Calculated properties

At the r2SCAN+rVV10 level, Y<sub>5</sub>AlTe<sub>4</sub> (I4/m) shows an Y 4d PDOS per atom integrated over occupied states of 2.1, a barycentre of the filled part of the Y 4d band referenced to the Fermi energy of -2.95 eV, an Al 3p PDOS per atom integrated over occupied states of 2.6, a barycentre of the filled part of the Al 3p band referenced to the Fermi energy of -1.29 eV, a Te 5s PDOS per atom integrated over occupied states of 1.6 and a barycentre of the filled part of the Te 5s band referenced to the Fermi energy of -12.67 eV.

According to r²SCAN, Re<sub>3</sub>S<sub>4</sub>Cl (P2<sub>1</sub>/c) has a Re 5d PDOS per atom integrated over occupied states of 5.5, a normalized first moment of the occupied Re 5d projected density of states about the VBM of -3.06 eV, a S 3p PDOS per atom integrated over occupied states of 4.4, a normalized first moment of the occupied S 3p projected density of states about the VBM of -3.02 eV, a Cl 3p PDOS per atom integrated over occupied states of 5.4 and a normalized first moment of the occupied Cl 3p projected density of states about the VBM of -3.43 eV.

According to r²SCAN, Sr<sub>2</sub>Pd<sub>3</sub>PtSb<sub>4</sub> (P-4m2) has a Sb 5p PDOS per atom integrated over occupied states of 3.7 and a barycentre of the filled part of the Sb 5p band referenced to the Fermi energy of -3.45 eV.

At the r²SCAN level, ThRhSiH (P4/nmm) shows a Si 3p PDOS per atom integrated over occupied states of 2.7, a barycentre of the filled part of the Si 3p band referenced to the Fermi energy of -3.53 eV, a H 1s PDOS per atom integrated over occupied states of 1.1 and a barycentre of the filled part of the H 1s band referenced to the Fermi energy of -5.11 eV.